DFT results

- cubic titanium trialuminide: r2SCAN total magnetic moment per atom 0.00 μB per atom
- Hg8Bi (P-1), (1-11) surface: r2SCAN+rVV10 E$_{vac}$ − E$_F$ 4.35 eV
- intermetallic Ba$_2$PtCu (No. 160): the bands' velocities (r2SCAN, with PBEsol's spin-orbit correction) Drude plasma frequency from r2SCAN, SOC-corrected where applicable 3.17 eV
- magnesium gallium aluminum telluride MgGaAlTe$_4$ (No. 82): r2SCAN+rVV10 LTC in the direction of easiest heat flow at 300 K from the phonon Boltzmann equation at the r2SCAN level 5.71 W m-1 K-1
- pyroxene-type BiGaO$_3$: HSE06, on the structure from r2SCANh ion-clamped dielectric constant from the HSE06 hybrid functional 4.49
- intermetallic Th$_3$Mn (No. 63): r2SCAN formation energy 0.09 eV atom⁻¹
- intermetallic La$_3$HfPd$_{12}$ (No. 229), spin-orbit: if heavy: the Boltzmann equation for a metal (r2SCAN, scaled by Ziman's formula, with PBEsol's spin-orbit correction) r2SCAN Ziman electron-phonon resistivity at 77 K, SOC-corrected where applicable 2.14 micro-ohm cm
- intermetallic TbNiGa (No. 62): r2SCAN volume per atom 17.8 A^3/atom
- intermetallic Mn$_2$Fe$_3$Ga$_3$ (No. 47): r2SCAN+DMFT at 600 K with a fixed double counting, paramagnetic, with an assumed rate for phonons DMFT resistivity at 600 K 155 micro-ohm cm, S (DMFT, 600 K) -0.3 uV/K
- gamma-indium(III) selenide (No. 169): r2SCAN+rVV10, averaged at 300 K mean hole effective mass m$_h$* 2.10 m₀
- Ba3In2O6 (I4/mmm): perturbation theory (r2SCAN) electronic contribution to the dielectric constant as entered in AMSET 4.2
- beryllium tin phosphide BeSnP$_2$ (No. 122): Boltzmann equation in r2SCAN+rVV10 fraction of the phonon thermal conductivity carried by interband tunneling at 300 K (r2SCAN BTE) 0.38 %, κ$_L$ anisotropy (max/min) at 300 K from the r²SCAN phonon BTE 1.12, worst-direction phonon thermal conductivity k$_{ph}$ at 300 K (Boltzmann transport, r2SCAN) 32.68 W m-1 K-1, average relative linewidth ⟨Γ/ω⟩ at 300 K from the r2SCAN phonon Boltzmann equation 0.29 %, average lattice thermal conductivity at 300 K from the Boltzmann transport equation with r2SCAN 35.29 W m-1 K-1